Simulation summary

We ran r²SCAN+rVV10 on RaPo (Fm3̄m, #225) and found that its energy above the ground-state hull is 0.0 meV atom⁻¹, its atomisation energy per atom is 3.81 eV/atom, its density is 7.28 g/cm3 and its formation enthalpy with spin-orbit coupling is -1.666 eV/atom.
We ran r2SCAN on Sr6AgIn5 (Cmmm) and found that its average QTAIM atomic volume of Sr is 21.9 Å3, its average QTAIM atomic volume of Ag is 39.6 Å3 and its average QTAIM atomic volume of In is 44.6 Å3.
We ran r2SCAN on ZnNi₂Nb (Fm3̄m, #225) and found that its E_form is -0.23 eV/atom.
When Al₁₄Cr (P4₂/mnm, #136) is calculated with r2SCAN, the cell volume per atom is 15.9 Å³ per atom.
When 1T-NiTe₂ is calculated with r²SCAN+rVV10, the DOS(E_F) is 0.52 per eV per atom.
When NiFe₃ (P4/mmm, #123) is calculated with r2SCAN (remark: metallic, and in good metals electrons carry most of the heat), the B/G is 2.28, the longitudinal sound velocity v_L is 6.03 km/s, the shear sound velocity is 3.17 km/s, the average sound velocity is 3.55 km/s, the Θ_D is 467 K and the minimum lattice thermal conductivity is 1.3 W m⁻¹ K⁻¹.
We ran r²SCAN+U on CuMgO2 (Cmmm) and found that its electric field gradient (EFG) V_zz at magnesium nuclei is -1.47 ×10²¹ V/m², its asymmetry parameter of the electric field gradient at Mg is 0.34, its magnitude of the Mg quadrupole coupling constant is 7.07 MHz and its highest zero-field quadrupole resonance frequency of the Mg nuclei is 2.08 MHz.
We ran r2SCAN on LuCuAs2 (P4/nmm) and found that its lightness (L*) is 73, its a* value is 3, its CIE b* is 9 and its chroma (C*_ab) is 10.